| formula | space group | functional | temperature coefficient of resistance (TCR) at 300 K [% per K] | specific electrical resistance at 77 K [μΩ·cm] | 300 K resistivity of a 8 nm line along the most conductive of the three axes [μΩ·cm] | current-weighted MFP at 300 K [nm] | transport relaxation time τtr (Drude model, 300 K) [fs] | electronic thermal conductivity from the Wiedemann–Franz law at 300 K [W/(m·K)] |
|---|---|---|---|---|---|---|---|---|
| TmTl3 | Pm-3m | r²SCAN | 0.34 | 4.0 | 31 | 7.1 | 6.2 | 43 |
| shandite-type Tl2Pd3S2 | - | r²SCAN | 0.35 | 14 | 100 | 4.7 | 8.9 | 11 |
| orthorhombic Ni4Pr3Ge4 | Immm, #71 | r²SCAN | 0.35 | 10 | 61 | 3.3 | 7.3 | 13 |
| tetragonal Zn2AuBaGe | I4mm, #107 | r²SCAN | 0.34 | 4.9 | 33 | 8.0 | 8.8 | 31 |
| tetragonal Zn2NiSc3 | P4/mmm, #123 | r²SCAN | 0.35 | 4.9 | 30 | 4.1 | 7.9 | 28 |
| hexagonal Ti5Si3O | P63/mcm, #193 | r²SCAN | 0.41 | 4.3 | 35 | 4.9 | 14 | 15 |
| orthorhombic Pt2Nb | Immm, #71 | r²SCAN | 0.36 | 2.0 | 12 | 8.4 | 9.8 | 59 |
| TaW | Fd-3m | PBEsol+SOC | 0.36 | 0.99 | 15 | 11 | 12 | 110 |
| tetragonal PtPdBaSb2 | I4/mmm, #139 | PBEsol+SOC | 0.35 | 11 | 65 | 7.4 | 9.6 | 14 |
| orthorhombic SnPtTb | Pnma, #62 | r²SCAN | 0.34 | 8.1 | 37 | 5.9 | 8.8 | 19 |
| MoSi2-type CuHf2 | I4/mmm, #139 | PBEsol+SOC | 0.35 | 5.6 | 43 | 7.4 | 14 | 25 |
| orthorhombic Ga2NiPr | Cmmm, #65 | r²SCAN | 0.35 | 7.5 | 35 | 3.8 | 6.5 | 19 |
| hexagonal Au6Ca2Ge3 | P-62m, #189 | PBEsol+SOC | 0.34 | 12 | 37 | 5.1 | 7.3 | 13 |
| orthorhombic CoYSi2 | Cmcm, #63 | r²SCAN | 0.38 | 3.4 | 23 | 5.4 | 9.1 | 30 |
| orthorhombic HfY2N3 | Immm, #71 | PBEsol+SOC | 0.47 | 1.0 | 27 | 11 | 12 | 50 |
| cubic Be13Sr | Fm-3c, #226 | r²SCAN | 0.57 | 0.44 | 58 | 22 | 34 | 43 |